DFT results

crystal & space group & case & theory & remark & result \\
\hline
hexagonal VNi7 & No. 187 & neutral Ni vacancy defect (Va_Ni) (site 2 of 3), supercell size: 24 atoms, chemical potential limit: Ni-rich & optB86b-vdW & doubtful: it includes the strain energy of another functional's geometry & formation energy E_f 1.54 eV \\
monoclinic Sn2Si3C2Ge3 & No. 5 & substitutional Pb on the Sn site (Pb_Sn), 1 out of 6 & r2SCAN+rVV10 & doubtful: it includes the strain energy of another functional's geometry & substitutional energy 0.77 eV \\
orthorhombic Cs3RbF8 & No. 71 & - & HISS+SOC & - & atomic volume 20.6 Å³/atom \\
Hg2SeTe & P-4m2 & Sb substituting for Se, 1 in 8 & HSE & - & theoretical E_gap (HOMO-LUMO) 0.000 eV \\
orthorhombic TiNb5Mo6 & No. 71 & neutral Mo vacancy defect (Vac_Mo) (next to 7 Nb and 1 Ti), 24-atom simulation cell, with respect to the elemental phases & HSE & doubtful: it includes the strain energy of another functional's geometry & formation energy E_f 3.18 eV \\
TiGeO4 & - & (100) film, about 9 Å thick, orientation given in the ordered crystal's axes, with tin in place of the outermost titanium & HSE12s+SOC & - & ionization energy 7.89 eV \\
BaAuNiSn2 & - & (100) film, about 9 Å thick (on the ordered crystal's own axes) & r²SCAN & - & D(E) averaged from about 0.2 eV below to about 0.2 eV above E_F 0.700 states/eV per atom \\
hexagonal Hf6CuGa2 & No. 189 & - & MS1 & - & D(E) averaged from about 0.4 eV below to about 0.4 eV above E_F 0.931 states/eV per atom \\